{"formula": "B1 LaSb", "measured": "a = 6.488 Å (NaCl type)", "xc": "BLYP", "a-axis lattice constant [Å]": 6.676}